Crystal & Space group & Case & Functional & Result \\
\hline
orthorhombic ordered In0.4Al0.6P & Imm2 & -2% biaxial strain in the (100) plane & PBEsol & longest distance from P to its first shell of neighbours 2.511 Å; strain normal to the (100) plane 1.480 % \\
monoclinic Mn4ScEuP4 & P2/m & +1.6% uniaxial strain along [010] & PBEsol & longest distance from P to its first shell of neighbours 2.297 Å; mean transverse strain -0.546 % \\
orthorhombic Ga2B3P5 & Imm2 & -1.2% uniaxial strain along [001] & PBEsol & longest distance from P to its first shell of neighbours 2.043 Å; mean transverse strain 0.310 % \\
InAl2GaPAs3 & Pm & +1.5% biaxial strain in the (001) plane & PBEsol & longest distance from P to its first shell of neighbours 2.555 Å; strain normal to the (001) plane -0.832 % \\